Calculated properties

Calculations on gaseous SiClBrI2 (name: bromochlorodiiodosilane) with ωB97M-V//ωB97X-D3(BJ) yield an I(5p) character of the attached electron's orbital at the anion's equilibrium geometry of 47 %, a Si(3s) character of the attached electron's orbital at the anion's equilibrium geometry of 28 %, a Si(3p) character of the attached electron's orbital at the anion's equilibrium geometry of 12 %, a Br(4p) character of the attached electron's orbital at the anion's equilibrium geometry of 5 % and an RMS radius of the excess-electron orbital in the relaxed anion of 2.6 Å.